Compound	Space group	Case	Theory	Mean atomic volume [Å³/atom]
Sc2ZnGeN4	I-4	+1.6% biaxial strain in the (110) plane	MACE-MPA-0 (machine-learned potential)	13.4
In4Sb3P	Cm	+2% uniaxial strain along [001]	r2SCAN meta-GGA	33.0